compound; symmetry; functional; result
Ga12FeHo4; Im-3m, #229; r²SCAN; "net magnetic moment excluding 4f moments 1.85 μB per formula unit; magnetic polarization J with 4f moments omitted 0.070 T; Fermi-level spin polarization in percent (4f moments excluded) -40"
Mn3Tm2Si5; P4/mnc, #128; r²SCAN; "net magnetic moment excluding 4f moments 1.68 μB per formula unit; magnetic polarization J with 4f moments omitted 0.13 T; Fermi-level spin polarization in percent (4f moments excluded) 12"
Cr2Dy2C3; C2/m, #12; r²SCAN; net magnetic moment excluding 4f moments 0.00 μB per formula unit
ErMo(CN)8·4H2O; P4/nmm; r2SCAN+rVV10; net magnetic moment excluding 4f moments 0.00 μB per formula unit